DFT results

Formula & Space group & Method & Optical reflectivity R at 450 nm [%] & Optical reflectivity R at 550 nm [%] & Optical reflectivity R at 633 nm [%] & Optical reflectivity R at 650 nm [%] \\
\hline
LiMgPdSn & F-43m, cubic & r2SCAN & 45 & 20 & 17 & 41 \\